Computed values

crystal  case  functional  remark  highest local vibrational mode frequency of the defect (harmonic, frozen host) [cm-1]  Bader charge q_Bader of that F [e]
F on O's site in amorphous InGaZnO4 of low density (4.75 g/cm³)  charge +1, as a fluoride ion, with F bonded to In at 2.10 Å, In at 2.21 Å  r2SCAN meta-GGA  a learned potential made the glass  412  -0.78